Computed values

* BaSrNI in P$\bar{6}$m2: r2SCAN calculated direct gap E$_g$,dir 1.887 eV
* NaRbS in F$\bar{4}$3m: PET-MAD-S 1.6 (machine-learned potential) (remark: without LO-TO splitting) highest phonon wavenumber at q = 0 (without LO–TO splitting) 173 cm-1
* InHgRbBr$_6$ in P312, constrained to the CsHgInBr$_6$ lattice: r2SCAN average distance from each atom to its closest neighbor 2.824 angstrom, average distance from the Rb site to its 6 nearest neighbors 3.619 angstrom
* Pt$_6$VTa in Cmmm, biaxially strained by +2.4% in the (001) plane: HSE06 lowest q = 0 optical phonon frequency ν$_{opt}$ (minus sign if imaginary) 42.16 cm-1
* Ba$_4$SeTe$_3$ in Cmmm, biaxially strained by +1.6% in the (001) plane: PBEsol static k value 14.2
* AgLiZrHf in P4mm: PBEsol out-of-plane (c-axis) ρλ product 14.94 10⁻¹⁶ Ω m²
* IrCoTi$_2$La in Cmcm: HSE06 mean atomic volume 18.6 Å^3/atom
* ZnAgZr in P$\bar{6}$m2: LDA mean atomic volume 16.6 Å^3/atom
* CaB2HfO6 in R-3c, -3.6% biaxial strain in the (0001) plane: PBE0+SOC calculated E$_{gap}$ 7.63 eV
* Nb$_2$TiCN$_2$ in I4/mmm: PBEsol basal-plane ρλ 5.323 10⁻¹⁶ Ω m², out-of-plane (c-axis) ρλ product 26.77 10⁻¹⁶ Ω m², Poisson's ratio (Voigt–Reuss–Hill average) 0.264, longitudinal sound velocity v$_l$ (polycrystalline) 8.412 km s⁻¹, speed of sound (shear waves, polycrystal) 4.764 km s⁻¹, Debye temperature derived from elastic moduli 722.9 K
* Cd$_2$ZnLa$_3$ in P4/mmm: HSE06 mean atomic volume 29.4 Å^3/atom
* PtNa$_2$O$_2$ in P$\bar{3}$m1: vdW-DF lowest q = 0 optical phonon frequency ν$_{opt}$ (minus sign if imaginary) 135.8 cm-1
* Al$_3$BN$_2$P$_2$ in P$\bar{4}$m2, biaxially strained by +2.4% in the (001) plane: TPSS mean atomic volume 13.2 Å^3/atom
* SnZrSe$_3$Te in P3m1, constrained to the ZrPtSe$_3$Te lattice: r2SCAN+rVV10 (remark: without LO-TO splitting) highest phonon wavenumber at q = 0 (without LO–TO splitting) 255 cm-1
* Ag$_2$BaSiSe$_2$Te$_2$ in C2: r2SCAN mean atomic volume 29.4 Å^3/atom
* SnMgNa$_2$Te$_4$ in P2/m: PBEsol lowest q = 0 optical phonon frequency ν$_{opt}$ (minus sign if imaginary) 34.45 cm-1